{"compound": "La2PdTe", "space_group": "Cmcm", "method": "r2SCAN+rVV10", "dNN(Pd–Pd) [Å]": 3.04, "closest La–Pd contact distance [Å]": 3.08, "closest La–Te contact distance [Å]": 3.21}
{"compound": "Ca3Pt4Si4", "space_group": "Immm", "method": "r2SCAN", "dNN(Si–Si) [Å]": 2.33, "closest Pt–Si contact distance [Å]": 2.36, "closest Ca–Si contact distance [Å]": 3.12, "closest Ca–Pt contact distance [Å]": 3.17}
{"compound": "CuNiFe", "space_group": "P4/nmm, No. 129", "method": "r2SCAN", "closest Fe–Ni contact distance [Å]": 2.49, "dNN(Cu–Cu) [Å]": 2.50}
{"compound": "AlGaBr₄", "space_group": "Pnna, No. 52", "method": "r2SCAN+rVV10", "closest Al–Br contact distance [Å]": 2.31, "closest Ga–Br contact distance [Å]": 3.11}
{"compound": "Rh₄Ca₄Si₃", "space_group": "C2/c, No. 15", "method": "r2SCAN", "closest Rh–Si contact distance [Å]": 2.36, "closest Ca–Rh contact distance [Å]": 2.90}
{"compound": "V2CrNi6", "space_group": "C2/m", "method": "r2SCAN", "closest V–Ni contact distance [Å]": 2.42, "closest Cr–Ni contact distance [Å]": 2.49}
{"compound": "AlNaSe₂", "space_group": "C2/c, No. 15", "method": "r2SCAN", "closest Al–Se contact distance [Å]": 2.38, "closest Na–Se contact distance [Å]": 2.98}
{"compound": "PuBi₂Rb₃S₆", "space_group": "C2/m, No. 12", "method": "r2SCAN+rVV10", "closest Pu–S contact distance [Å]": 2.82, "closest Bi–S contact distance [Å]": 2.85, "closest Rb–S contact distance [Å]": 3.30}
{"compound": "Pd₃IrY₄", "space_group": "Pmm2, No. 25", "method": "r2SCAN", "closest Y–Ir contact distance [Å]": 2.80, "dNN(Pd–Pd) [Å]": 2.84, "closest Y–Pd contact distance [Å]": 2.88}
{"compound": "Al₂InSc₂", "space_group": "P4/mbm, No. 127", "method": "r2SCAN", "dNN(Al–Al) [Å]": 2.55, "closest Sc–Al contact distance [Å]": 2.80, "closest In–Al contact distance [Å]": 3.04}
{"compound": "PdNi₃TiZr₂As₄", "space_group": "Pm, No. 6", "method": "r2SCAN", "closest Ni–As contact distance [Å]": 2.34, "closest Pd–As contact distance [Å]": 2.51, "closest Ti–As contact distance [Å]": 2.54, "closest Zr–As contact distance [Å]": 2.73}
{"compound": "CuRh₄Ti₅", "space_group": "P4/mmm, No. 123", "method": "r2SCAN", "closest Ti–Rh contact distance [Å]": 2.65, "closest Ti–Cu contact distance [Å]": 2.66}
{"compound": "VSnLi₂Br₆", "space_group": "R3, No. 146", "method": "r2SCAN+U+rVV10", "closest Li–Br contact distance [Å]": 2.64, "closest V–Br contact distance [Å]": 2.65, "closest Sn–Br contact distance [Å]": 2.93}
{"compound": "CmPt₂Sn", "space_group": "P6₃/mmc, No. 194", "method": "r2SCAN", "closest Pt–Sn contact distance [Å]": 2.75, "minimum Cm–Pt interatomic distance [Å]": 3.04}
{"compound": "UMnLi₂Cl₈", "space_group": "P2/m, No. 10", "method": "r2SCAN+U+rVV10", "closest Li–Cl contact distance [Å]": 2.42, "closest Mn–Cl contact distance [Å]": 2.45, "closest U–Cl contact distance [Å]": 2.59}
{"compound": "Pt₂Ir₂Rh₄W", "space_group": "C2/m, No. 12", "method": "r2SCAN", "closest Rh–Ir contact distance [Å]": 2.64, "closest W–Ir contact distance [Å]": 2.67, "closest Ir–Pt contact distance [Å]": 2.70}
{"compound": "In₄Au₂La₃", "space_group": "C2/m, No. 12", "method": "r2SCAN", "closest Au–In contact distance [Å]": 2.81, "closest La–Au contact distance [Å]": 3.22, "closest La–In contact distance [Å]": 3.22}
{"compound": "Sr3In2Bi4", "space_group": "Pnnm", "method": "r2SCAN+rVV10", "closest In–Bi contact distance [Å]": 2.92, "closest Sr–Bi contact distance [Å]": 3.31}
{"compound": "ScNi9Sn2", "space_group": "P4/mmm", "method": "r2SCAN", "dNN(Ni–Ni) [Å]": 2.59, "closest Ni–Sn contact distance [Å]": 2.60, "closest Sc–Ni contact distance [Å]": 2.60}
{"compound": "NpLiNa₂Br₆", "space_group": "R3, No. 146", "method": "r2SCAN+rVV10", "closest Li–Br contact distance [Å]": 2.70, "closest Na–Br contact distance [Å]": 2.87, "closest Np–Br contact distance [Å]": 2.87}
{"compound": "MoV₆", "space_group": "R3̄, No. 148", "method": "r2SCAN", "dNN(V–V) [Å]": 2.54, "closest V–Mo contact distance [Å]": 2.62}
{"compound": "AmGdRa₂O₆", "space_group": "Fm3̄m, No. 225", "method": "r2SCAN", "closest Am–O contact distance [Å]": 2.13, "closest Gd–O contact distance [Å]": 2.27, "closest Ra–O contact distance [Å]": 3.11}
{"compound": "IrY₄SeS₂", "space_group": "P2/m, No. 10", "method": "r2SCAN", "closest Y–Ir contact distance [Å]": 2.76, "closest Y–S contact distance [Å]": 2.79, "closest Y–Se contact distance [Å]": 2.89}
{"compound": "NiNa₂Cl₅", "space_group": "P2₁/m, No. 11", "method": "r2SCAN+U+rVV10", "closest Ni–Cl contact distance [Å]": 2.21, "closest Na–Cl contact distance [Å]": 2.69}